compound	space group	case	functional	remark	result
N6Ta5	P6_3/mcm	O_i diffusion, highest TS for 3D diffusion, O coordination: 3 Ta + 4 N, off-lattice host N	r2SCAN meta-GGA	the real crystal is probably full of vacancies, unlike this ideal one	q_Bader(O) -1.16 e; O Bader volume 8.4 Å^3
the gas-phase oxygen transfer CoCl2 + N2O → CoOCl2 + N2	-	-	ωB97M-V//ωB97X-D3(BJ)	this method missed its lab check on transition metals' reaction enthalpies	ΔH of reaction at 298 K 50.7 kJ mol⁻¹; ΔrG(100 °C, 1 bar) 43.6 kJ mol⁻¹; ΔrG(200 °C, 1 bar) 41.3 kJ mol⁻¹; ΔrG(300 °C, 1 bar) 38.9 kJ mol⁻¹; ΔrG(400 °C, 1 bar) 36.4 kJ mol⁻¹
Cl-terminated Si0.5Ge0.5(100)-(2×1) (one Cl per dimer atom)	-	surface Cl atom (bonded to Si of the adsorbate; 2.3 Å above the adsorbate-free surface's top heavy atom) beside reacted SiH3(NiPr2) (split into C6H16ClNSi (with Cl from the slab, with no bond to the surface) and H (on Ge)), θ = 0.82 nm⁻²	r2SCAN+rVV10	one random arrangement of the alloy; other products may be lower	Cl(surface)-Si(adsorbate) bond distance 2.09 Å
amorphous gallium zinc oxide with an atomic Ga:Zn ratio of 2:1	-	O atom (neighbours Ga at 1.86 Å (which has 4 O), Zn at 1.96 Å (2 O), Zn at 1.98 Å (5 O); 3.47 Å from the defect) at an O vacancy holding one H (charge -1; as H on metal; the missing O was bonded to 2 Ga and 1 Zn; nearest metals Ga at 1.4 Å, Zn at 1.8 Å, Ga at 2.2 Å, Ga at 3.1 Å and Ga at 3.2 Å)	r2SCAN ΔSCF	not checked against measurements; a learned potential made the glass; metals trap two of the electrons; without the cell's charged background, about 0.2 eV higher per unit of positive charge	XPS chemical shift ΔEb of the O 1s level relative to its mean in the defect-free film -0.56 eV